Simulation summary

[LDA] Zr5C2N3 in R-3m, Cl substituting for C, 1 in 8: DOS within ~0.4 eV of EF = 0.290 states/eV per atom